First-principles data

compound; system; functional; remark; optical permittivity along a; optical permittivity along b; optical permittivity along c
CaO:Ba (rock salt, 4 Ba_Ca in 16 f.u.); one quasi-random cell, stress-free, space group P1, pseudocubic axes a ≤ b ≤ c; PBEsol on r2SCAN+rVV10 geometries; this method missed its lab check; 4.13; 4.04; 4.04
Nb-substituted SrZrO3 perovskite (2 Nb replacing Zr, 1 Sr vacancy, 8-f.u. cell); lowest arrangement found, stress-free, space group P1, pseudocubic axes a ≤ b ≤ c; LDA; the same calculation in PBEsol on the r2SCAN+rVV10 structure missed its lab check; 4.86; 4.84; 4.92
CaO:Sr (rock salt, 8 Sr_Ca in 16 f.u.); one quasi-random cell, stress-free, space group P1, pseudocubic axes a ≤ b ≤ c; PBEsol; the same calculation in PBEsol on the r2SCAN+rVV10 structure missed its lab check; 3.88; 3.88; 3.88
a (001) superlattice of perovskite SrTiO3 and SrHfO3; 2 and 2 cation planes in turn, stress-free, space group Pmc21, pseudocubic axes a ≤ b; PBEsol on r2SCAN+rVV10 geometries; this method missed its lab check; 4.96; 4.96; 5.10
perovskite BaTiO3 with 1 substitutional Ga_Ti and 1 interstitial H in 8 formula units; lowest arrangement found, stress-free, space group P1, pseudocubic axes a ≤ b ≤ c; PBEsol on r2SCAN+rVV10 geometries; this method missed its lab check; 5.92; 5.66; 5.52
BaTiO3-based perovskite alloy with 2 Na on the Ba sublattice and 2 Nb on the Ti sublattice per 8 formula units; one quasi-random cell, stress-free, space group Cm, pseudocubic axes a ≤ b ≤ c; PBEsol on r2SCAN+rVV10 geometries; this method missed its lab check; 5.98; 5.98; 5.52
anatase TiO2 with 1 Lu for Ti and 1 Ta for Ti in 16 formula units; lowest arrangement found, stress-free, space group Pm, the ideal anatase cell's axes a ≤ b; PBEsol on r2SCAN+rVV10 geometries; this method missed its lab check; 6.50; 6.49; 5.91
anatase TiO2 with 3 B for Ti and 1 interstitial B in 12 formula units; lowest arrangement found, stress-free, space group P1, the ideal anatase cell's axes a ≤ b; PBEsol; the same calculation in PBEsol on the r2SCAN+rVV10 structure missed its lab check; 5.34; 5.18; 4.91
GdScO3 perovskite; (110) film at +2% biaxial strain, space group Pnma, pseudocubic axes a ≤ b; PBEsol on r2SCAN+rVV10 geometries; this method missed its lab check; 4.92; 4.92; 4.67
anatase-phase TiO2 with 1 Nd substituted for Ti and 1 H inserted interstitially in a cell of 16 formula units; lowest arrangement found, stress-free, space group Pm, the ideal anatase cell's axes a ≤ b; LDA; the same calculation in PBEsol on the r2SCAN+rVV10 structure missed its lab check; 6.56; 6.36; 5.89
rutile TiO2 with 2 Ti replaced by Mg and 4 by Sb in a supercell of 12 formula units; lowest arrangement found, stress-free, space group Pmmn, the ideal rutile cell's axes a ≤ b; PBEsol; the same calculation in PBEsol on the r2SCAN+rVV10 structure missed its lab check; 5.27; 5.27; 5.75
TiO2 (rutile phase, 16-f.u. supercell, 1 O replaced with S); stress-free, space group Fmm2, the ideal rutile cell's axes a ≤ b; PBEsol; "the same calculation in PBEsol on the r2SCAN+rVV10 structure missed its lab check; the rutile cell can't hold a distortion that may lower it"; 7.29; 7.29; 9.18